Simulation summary

rev-vdW-DF2 predicts that SNF3 [Pnma] (at 6 GPa) has a hole effective mass (harmonic mean over directions) of 1.917 m0.
MACE-MPA-0 (machine-learned potential) gives Ti3VC4 [Cmmm] a lowest q = 0 optical phonon frequency ν_opt (minus sign if imaginary) of 186.3 cm-1.